First-principles data

[DFT-HSE06] (11-20) rhombohedral SnSc2N surface (R-3m), 8.2-Å-thick slab: density of states within about 0.2 eV of the Fermi energy = 0.389 states/eV per atom